[r2SCAN] LaCrS3 (Pnma, #62): density = 4.64 g/cm³, cohesive energy = 5.03 eV/atom [lab value: LaCrS3 (monoclinic, P21/c): density 4.22 g/cm³ (single crystal, X-ray density)]
[HSEsol] TlCl2 (I41/a, #88): net magnetic moment = 0.0 μB per atom
[r2SCAN] KNa2LiBe2F8 (P-3m1, #164): density = 2.79 g/cm³, energy above competing phases = 5 meV/atom, cohesive energy = 4.66 eV/atom
[r2SCANh] LaLu3O6 (P63/m, #176): net magnetic moment = 0.0 μB per atom
[r2SCAN] NaRh2H6 (Fm-3m, #225): volume = 9 Å³ per atom
[HSE06] ordered InTe0.5S0.5 (Pm, #6): theoretical least direct gap = 1.24 eV
[r2SCAN+rVV10] Na5La3O7 (I-4m2, #119): net magnetic moment = 0.0 μB per atom
[r2SCAN] NpPt2Si2 (I4/mmm, #139): largest atomic moment = 3.72 μB, magnetisation = 0.00 T, size of the spin polarisation at Fermi level = 0.0 %, lead of parallel spins over the best other order = -160 meV per magnetic atom
[PBE] NbWNi2B2 (Pmn21): net magnetic moment = 0.0 μB per atom
[r2SCAN] AgAlSi2O6 (Fmm2, #42): net magnetic moment = 0.0 μB per atom
[an optimally tuned hybrid (PBE-based)] LuHS2 (P21/m): tuned share of exact exchange at short range = 28.5 %, spread of the Wannier function that it's tuned on = 2.20 Å²
[r2SCAN+U] K2AgCrCl6 (P-3m1, #164): theoretical band gap = 2.1 eV
[PBE] Y4Cu7Be2Si7 (P4mm): net magnetic moment = 0.0 μB per atom
[r2SCAN+U] CuCoO3 (R32, #155): density = 6.29 g/cm³, energy above competing phases = 51 meV/atom
[r2SCAN] MgSc2O4 (Fd-3m, #227): volume = 12 Å³ per atom
[r2SCAN] Gd4Ni3Ru3Ga2 (C2/m, #12): volume = 17 Å³ per atom